DFT results

TlSe$_{3}$Cl (R3m, #160) by r²SCAN => wavenumber of the lowest-lying optical phonon at the Brillouin zone centre (negative if imaginary) -32.98 1/cm, average ε$_{∞}$ 5.420, mean long-wavelength refractive index 2.328
MgZrZn2 (P4/mmm) by PBEsol => wavenumber of the lowest-lying optical phonon at the Brillouin zone centre (negative if imaginary) 129.1 1/cm
SrPtGa$_{2}$Si (I4mm, #107) by PBEsol => wavenumber of the lowest-lying optical phonon at the Brillouin zone centre (negative if imaginary) 98.57 1/cm, phonon-limited basal-plane resistivity at room temperature 19.23 micro-ohm cm, phonon-limited resistivity along the c axis at room temperature 20.71 micro-ohm cm, electron-phonon coupling parameter 0.491, mean free path l$_{e}$ of conduction electrons at room temperature 7.182 nm
BaBiBO$_{4}$ (C2/m, #12) by r²SCAN+D3(BJ)-ATM => wavenumber of the lowest-lying optical phonon at the Brillouin zone centre (negative if imaginary) 49.01 1/cm, average ε$_{∞}$ 3.857, mean long-wavelength refractive index 1.964
CaScPt$_{2}$Zn (I$\bar{4}$m2, #119) by SevenNet-0 (machine-learned potential) => wavenumber of the lowest-lying optical phonon at the Brillouin zone centre (negative if imaginary) 66.82 1/cm
MnTiF$_{6}$ (Fm$\bar{3}$m, #225), +2% strain applied along the [111] axis by PBEsol (remark: doubtful: two programs disagree under PBEsol) => wavenumber of the lowest-lying optical phonon at the Brillouin zone centre (negative if imaginary) -26.37 1/cm
Sr2GaNbO6 (Fm-3m) by PBEsol => wavenumber of the lowest-lying optical phonon at the Brillouin zone centre (negative if imaginary) -113.4 1/cm, average ε$_{∞}$ 4.787, mean long-wavelength refractive index 2.188, refractive index difference n$_{e}$ − n$_{o}$ 0.000
AuCuCl6 (R-3) by PET-MAD-S 1.6 (machine-learned potential) => wavenumber of the lowest-lying optical phonon at the Brillouin zone centre (negative if imaginary) 87.73 1/cm
Au$_{3}$SF$_{2}$ (Immm, #71) by vdW-DF2 => wavenumber of the lowest-lying optical phonon at the Brillouin zone centre (negative if imaginary) -87.10 1/cm
CaV$_{2}$O$_{6}$ (C2/m, #12), ε = +1% along [001], all other strain components zero by r²SCAN => wavenumber of the lowest-lying optical phonon at the Brillouin zone centre (negative if imaginary) 111.9 1/cm, average ε$_{∞}$ 3.726, mean long-wavelength refractive index 1.930
Zr$_{2}$Ru (P$\bar{3}$m1, #164) by PET-MAD-S 1.6 (machine-learned potential) => wavenumber of the lowest-lying optical phonon at the Brillouin zone centre (negative if imaginary) 121.2 1/cm
HgI2 (Cmc21), at 2 GPa by MACE-MPA-0+D3(BJ) (machine-learned potential) (remark: doubtful) => wavenumber of the lowest-lying optical phonon at the Brillouin zone centre (negative if imaginary) 24.92 1/cm
Ba$_{3}$LaO$_{4}$ (C2/m, #12), -3% (001) biaxial strain by PBEsol => wavenumber of the lowest-lying optical phonon at the Brillouin zone centre (negative if imaginary) 80.21 1/cm
RhNiCu (P3m1) by MACE-MPA-0 (machine-learned potential) => wavenumber of the lowest-lying optical phonon at the Brillouin zone centre (negative if imaginary) 101.8 1/cm
Heusler TaNi$_{2}$Al by EAM (force field) => wavenumber of the lowest-lying optical phonon at the Brillouin zone centre (negative if imaginary) 181.1 1/cm
TaAu (P4/nmm, #129) by PBEsol => wavenumber of the lowest-lying optical phonon at the Brillouin zone centre (negative if imaginary) 94.58 1/cm
ordered Cd$_{0.4}$Zn$_{0.6}$S$_{0.6}$Se$_{0.4}$ (R3m, #160) by Hartree-Fock => wavenumber of the lowest-lying optical phonon at the Brillouin zone centre (negative if imaginary) 33.76 1/cm
Na$_{2}$AgCl$_{3}$ (Immm, #71) by r²SCAN => wavenumber of the lowest-lying optical phonon at the Brillouin zone centre (negative if imaginary) 62.06 1/cm
AgSnSb (F$\bar{4}$3m, #216) by r²SCAN => wavenumber of the lowest-lying optical phonon at the Brillouin zone centre (negative if imaginary) 42.54 1/cm
LaLuAg$_{2}$Cu$_{2}$Zn$_{6}$ (Imm2, #44), +1.6% biaxial strain in (010), no Poisson relaxation by r²SCAN => wavenumber of the lowest-lying optical phonon at the Brillouin zone centre (negative if imaginary) 48.17 1/cm
VMoN$_{2}$ (Pnnm, #58) by PET-MAD-S 1.6 (machine-learned potential) => wavenumber of the lowest-lying optical phonon at the Brillouin zone centre (negative if imaginary) -225.8 1/cm
MgCdZn5O7 (R3m) by MACE-MPA-0 (machine-learned potential) => wavenumber of the lowest-lying optical phonon at the Brillouin zone centre (negative if imaginary) 35.37 1/cm
SrCoF6 (R-3m) by PET-OMat-S (machine-learned potential) => wavenumber of the lowest-lying optical phonon at the Brillouin zone centre (negative if imaginary) -65.39 1/cm
Cs2NaNbSe4 (I-42m) by PBEsol => wavenumber of the lowest-lying optical phonon at the Brillouin zone centre (negative if imaginary) 32.98 1/cm, average ε$_{∞}$ 4.691, mean long-wavelength refractive index 2.166, refractive index difference n$_{e}$ − n$_{o}$ -0.034